Simulation summary

According to PBEsol, MnFe3 (P4/mmm) has a net magnetic moment of 1.80 μB/atom.